Computed values

With r²SCAN, we obtain for MnRhSn4 [I422] a Sn 5p orbital occupancy per atom of 2.5 and a mean energy of the filled tin 5p states measured from the Fermi level of -3.73 eV. With r²SCAN, we obtain for SrPtAl2 [Cmcm] a volume-normalized absorption cross section of a small nanosphere in water (400–700 nm) of 28 μm²/μm³ and a volume-normalized absorption cross section of a small nanosphere in water (700–1350 nm) of 7.0 μm²/μm³. Calculations on BaPd3Au9 [C2/m] with r²SCAN yield a N(EF) including spin-orbit coupling of 0.34 per eV per atom. With r²SCAN, we obtain for BaSrPt2 [P-6m2] a single-crystal elastic constant C11 of 79.3 GPa, a single-crystal elastic constant C12 of 38.1 GPa, a single-crystal elastic constant C13 of 42.6 GPa, a single-crystal elastic constant C33 of 126 GPa and a single-crystal elastic constant C44 of 19.8 GPa.